[DFT-r2SCAN] PdTbAs [Pnma]: solar energy absorption of an opaque layer = 55 %, VLT (10 nm film) = 24 %, hyperbolic bandwidth = 0.00 eV, average interband ε₂ between 800 and 2500 nm = 11
[DFT-r2SCAN] Al9Ir3Zr2 [Cmcm]: solar energy absorption of an opaque layer = 48 %, VLT (10 nm film) = 19 %, hyperbolic bandwidth = 0.00 eV, average interband ε₂ between 800 and 2500 nm = 20
[DFT-r2SCAN] Eu2O6S [C2/c]: solar energy absorption of an opaque layer = 89 %, VLT (10 nm film) = 89 %, hyperbolic bandwidth = 0.00 eV, average interband ε₂ between 800 and 2500 nm = 2.3
[DFT-r2SCAN] CdBa3Te2O9 [P-3m1]: solar energy absorption of an opaque layer = 73 %, VLT (10 nm film) = 85 %, hyperbolic bandwidth = 0.00 eV, average interband ε₂ between 800 and 2500 nm = 9.3
[DFT-r2SCAN] InV6Sb [Pm-3]: solar energy absorption of an opaque layer = 43 %, VLT (10 nm film) = 16 %, average interband ε₂ between 800 and 2500 nm = 40
[DFT-r2SCAN] Al5Ba5P [P-6m2]: solar energy absorption of an opaque layer = 49 %, VLT (10 nm film) = 28 %, hyperbolic bandwidth = 0.00 eV, average interband ε₂ between 800 and 2500 nm = 23
[DFT-r2SCAN] SnIrO4 [Cmmm]: solar energy absorption of an opaque layer = 79 %, VLT (10 nm film) = 89 %, average interband ε₂ between 800 and 2500 nm = 4.4
[r2SCAN+rVV10] Ta2NiTeSe4 [Cmcm]: solar energy absorption of an opaque layer = 60 %, VLT (10 nm film) = 41 %, hyperbolic bandwidth = 0.00 eV, average interband ε₂ between 800 and 2500 nm = 12
[r2SCAN+rVV10] Hg2TeSe [P-4m2]: solar energy absorption of an opaque layer = 67 %, VLT (10 nm film) = 43 %, hyperbolic bandwidth = 0.00 eV, average interband ε₂ between 800 and 2500 nm = 4.8
[DFT-r2SCAN] Ag2SrNa2As2 [R-3m]: solar energy absorption of an opaque layer = 65 %, VLT (10 nm film) = 36 %, hyperbolic bandwidth = 0.00 eV, average interband ε₂ between 800 and 2500 nm = 4.2
[r2SCAN+rVV10] Sn3SeS2 [C2/c]: solar energy absorption of an opaque layer = 45 %, VLT (10 nm film) = 12 %, hyperbolic bandwidth = 0.00 eV, average interband ε₂ between 800 and 2500 nm = 18
[DFT-r2SCAN] ordered Ag2Te0.5Se0.5 [C2/c]: solar energy absorption of an opaque layer = 63 %, VLT (10 nm film) = 37 %, hyperbolic bandwidth = 0.00 eV, average interband ε₂ between 800 and 2500 nm = 6.5